Calculated properties

Calculations on ordered InP0.6As0.4 (11-20) in R3m (4.3 Å film) with r2SCAN yield an electron affinity χ of 3.50 eV. Calculations on AlN (110) in F-43m (10.8 Å film) with PBE yield an electron affinity χ of 2.89 eV. Experimentally, AlN (P63mc) has an electron affinity of 1.9 eV. Calculations on a 2D slab of ordered MoTe0.5S1.5 in Cm (1 layer) with PBE0@PBE (remark: doubtful) yield an electron affinity χ of 2.89 eV. Calculations on Ta2O5 (010) in Cmmm (13.0 Å film) with PBEsol yield an electron affinity χ of 4.72 eV. As measured, Ta2O5 (phase not stated) has an electron affinity of 3.2 eV. Calculations on a 2D slab of β-HfNBr (2 layers) with PBE+D3(BJ) yield an electron affinity χ of 4.19 eV. Calculations on Mg2Si (111) in Fm-3m (18.3 Å film) with HSE06@PBE yield an electron affinity χ of 2.67 eV. Calculations on a sheet of CeZrO2S2 in R3m (1 layer) with LDA (remark: doubtful) yield an electron affinity χ of 6.54 eV. With LAK, we obtain for In4GaP3As2 (11-20) in R3m (8.3 Å film) an electron affinity χ of 3.75 eV. With PBE+D3(BJ), we obtain for the (11-20) surface of In2PAs in R3m (6.3 Å film) an electron affinity χ of 4.45 eV. With HSE06, we obtain for GaAlNP (11-20) in P3m1 (7.0 Å film) an electron affinity χ of 3.82 eV. Calculations on KCl (110) (6.6 Å film) with rSCAN yield an electron affinity χ of 1.12 eV. As measured, KCl (Fm-3m) has an electron affinity of 0.4 eV. Calculations on LiH (110) in Fm-3m (8.5 Å film) with PBE yield an electron affinity χ of 1.21 eV. Calculations on the (110) surface of thortveitite-type In2Ge2O7 in C2/m (5.2 Å film) with HSE06@PBE yield an electron affinity χ of 5.43 eV. With PBEsol, we obtain for ordered Hf0.5Zr0.5O2 (010) in Cmmm (6.9 Å film) an electron affinity χ of 3.76 eV. With PBE, we obtain for the (11-20) surface of 2H-CuInO2 in P63/mmc (4.9 Å film) an electron affinity χ of 4.09 eV. With LDA, we obtain for a sheet of MoO3-II in P21/m (2 layers) an electron affinity χ of 7.20 eV. In experiments on MoO3 (Pnma), the electron affinity is 6.4 eV.